AsOF (No. 2), at 4 GPa | HSE06+D3 | calculated minimum direct energy gap: 5.149 eV